Simulation summary

Q: What does r2SCAN+rVV10//rev-vdW-DF2 give for the reaction Ru(acac)* → Ru(CH3C(O)CHC(CH2)O)* + H* on Ru(10-15) (acac: acetylacetonate) (remark: this method puts whole depositions too far uphill)?
A: The reaction energy (each species adsorbed separately) is -0.78 eV.